First-principles data

Hf2PtPd in No. 65, cell parameters taken from Ti2PtPd by SCAN → N(E) within ~0.2 eV of EF 0.659 states/eV per atom, ⟨vF⟩ 6.185 10⁵ m/s